At the HSE06 level, a (001)-oriented surface of Cu1 Ir1 Mg3 [Cmcm] (film thickness 8.9 Å) shows a theoretical band gap of 0.0 eV.

At the HSE06 level, Br1 O1 Pu1 [P4/nmm] (remark: doubtful) shows a theoretical band gap of 1.6 eV.

At the HSE03 level, Al2 Se1 Si1 [I-42d] shows a theoretical band gap of 1.6 eV.

According to HSE12s, a (11-20)-oriented surface of K1 Sc1 Se2 [R3m] (film thickness 9.8 Å) has a theoretical band gap of 2.5 eV.

According to PBEsol, Bi1 Br2 O2 Sm1 [P4mm] has a theoretical band gap of 0.0 eV.

According to r2SCAN, a (001)-oriented surface of Mg1 Rh1 Zr1 [Pnma] (film thickness 4.1 Å) has a theoretical band gap of 0.0 eV.

According to HISS, a (110)-oriented surface of Ga1 Pd2 Y1 [Pnma] (film thickness 7.6 Å) has a theoretical band gap of 0.0 eV.

According to HSE06, the (110) surface of Nb2CrRuN2 [P4mm] (6.4 Å film) has a theoretical band gap of 0.0 eV.

At the HSE06 level, ZrCuSn [P-6m2] shows a theoretical band gap of 0.0 eV.

According to HSE06, a (110)-oriented surface of Hf1 Nb1 Sn1 Ti1 [P4mm] (film thickness 12.3 Å) has a theoretical band gap of 0.0 eV.

According to rev-vdW-DF2, Hf1 Se3 [P2<sub>1</sub>/m] has a theoretical band gap of 0.0 eV. Experiment gives it an optical gap of 1.02 eV (ZrSe3 type, diffuse reflectance spectroscopy).

According to HSE06, the (100) surface of YbMn2Ge2 [I4/mmm] (5.8 Å film) has a theoretical band gap of 0.0 eV.

At the HSE06 level, a (110)-oriented surface of Cd2 Po1 S1 [I-42d] (film thickness 4.4 Å) shows a theoretical band gap of 2.6 eV.

At the HSE06 level, the (11-20) surface of InAuCuBi [P3m1] (8.7 Å film) shows a theoretical band gap of 0.0 eV.

At the PBEsol level, As1 In2 P1 S6 [Imm2] (remark: doubtful: two programs disagree under PBEsol) shows a theoretical band gap of 0.3 eV.

According to HSE06, a (010)-oriented surface of ordered Mg<sub>0.5</sub>Zn<sub>0.5</sub>Te [Pna2<sub>1</sub>] (film thickness 17.7 Å) has a theoretical band gap of 3.0 eV.